First-principles data

With SG4, we obtain for omega-phase titanium (+1.2% uniaxial strain along [1-100]) (remark: doubtful: the average over energy may be far from the value at the Fermi level itself, and can even change the other way) a density of electronic states g(E) within roughly 0.2 eV on either side of the Fermi level of 0.980 states/eV per atom.

With rVV10, we obtain for Sn$_{2}$Cu$_{2}$Mg (C2/m, No. 12) a density of electronic states g(E) within roughly 0.2 eV on either side of the Fermi level of 0.324 states/eV per atom.

With r2SCAN, we obtain for Ag$_{2}$Au$_{3}$ (C2/m, No. 12) (+2.4% biaxial strain in the (001) plane, other dimensions held) a density of electronic states g(E) within roughly 0.2 eV on either side of the Fermi level of 0.258 states/eV per atom, an E$_{strain}$ of 15.87 meV atom⁻¹ and a mean biaxial stress (tension positive) of 5.626 GPa.

With r2SCAN, we obtain for TaZn2Al (P4/mmm) a density of electronic states g(E) within roughly 0.2 eV on either side of the Fermi level of 0.214 states/eV per atom.